MnFeB8 [No. 10] by PBEsol -> enthalpy of mixing ΔH_mix from the Pnnm end members MnB4 and FeB4 -2.902 meV per atom, isotropic Poisson ratio (VRH) 0.187, polycrystalline longitudinal sound velocity 11.33 km/s, vt (polycrystal) 7.030 km/s, Debye temperature from elastic wave velocities 1202 K
silver indium ditelluride [No. 31] by BEEF-vdW -> density of states within about 0.4 eV of the Fermi energy 0.103 states/eV per atom
Pb4S2SeTe [No. 6], neutral Se-site vacancy, 32-atom supercell, referenced to the pure elements by vdW-DF-C09 (remark: doubtful: it includes the strain energy of another functional's geometry) -> formation energy E_f 2.6 eV
CoI3 [No. 148], atomically thin sheet, 1-layer by r²SCAN+rVV10 -> energy of cleavage 0.2 J/m^2